First-principles data

Task: estimate the RPBE//rev-vdW-DF2 result for the reaction Ti(CH3)2Cp2* → Ti(CH3)2(Cp)* + (Cp)* on Si-terminated TiSi(210) (axes b < c < a) (remark: this method puts whole depositions too far uphill).
Answer: surface reaction energy ΔE, each adsorbate in its own cell -0.43 eV